Task: estimate the hybrid DFT (HSE06) result for TlY3O6 (R-3).
Answer: calculated smallest direct gap 3.77 eV and calculated band gap including spin-orbit coupling 3.66 eV

Task: estimate the r²SCAN+rVV10 result for NiPdAs4 (P21/c).
Answer: ΔHf -0.31 eV/atom

Q: What does r²SCAN+rVV10 give for a (1 0 2)-oriented surface of Ag₂ZnSnTe₂S₂ (Fmm2, #42)?
A: The surface formation energy is 0.44 J m-2.

Q: What does DFT (r2SCAN) give for Ni₂Tl₂Ga (P3̄m1, #164)?
A: The V/N is 19.7 A^3/atom.

Q: What does DFT (r2SCAN) give for Cd₂Ge₂AsP₃ (C2, #5)?
A: The modulus of rigidity (G) is 37 GPa and the Young's modulus is 94 GPa.

Task: estimate the DFT (r2SCAN) result for BZO (Imma, #74).
Answer: mass per unit volume 6.18 g/cm^3, energy above the convex hull of competing phases -52 meV per atom and E_coh per atom 6.85 eV/atom
Measurements on BaZrO3 (Pm-3m) find a density of 6.26 g/cm³ (pycnometry).

Q: What does r²SCAN+rVV10 give for the Agᵢ defect in Hg₂SnS₄ (I4̄, #82)?
A: The volume change on inserting one Ag atom is 31.7 Å^3 and the ΔM_tot of the cell on adding one Ag atom is 0.00 Bohr magnetons.

Task: estimate the hybrid DFT (HSE06) result for AgMgAlS₃ (C222₁, #20).
Answer: magnetic moment 0.00 μ_B/atom

Q: What does r²SCAN+rVV10 give for KRhP2O7 (P21/c)?
A: The mass per unit volume is 3.71 g/cm^3, the energy above the convex hull of competing phases is -33 meV per atom and the E_coh per atom is 5.19 eV/atom.

Task: estimate the derived from HSE06, and from the study of self-trapping (r²SCAN, with the carrier's self-interaction removed), with any spin-orbit correction result for Ba5Al12SnO24 (P3).
Answer: calculated Eg (incl. any SOC shift) − STH level depth 3.17 eV

Q: What does DFT (r2SCAN) give for aluminum trifluoride (P2₁/m, #11)?
A: The mass per unit volume is 2.59 g/cm^3, the energy above the convex hull of competing phases is 31 meV per atom and the E_coh per atom is 5.40 eV/atom.
In the lab, AlF3 (R-3c) shows a cohesive energy of 510 kcal/mol (298 K). In the lab, AlF3 (trigonal, R-3c) shows a density of 3.1 g/cm³.

Task: estimate the HISS result for MgB₁₆N₁₆ (P3m1, #156).
Answer: band gap calculated with HISS 2.41 eV and offset of the lowest direct gap above the band gap calculated with HISS 1.78 eV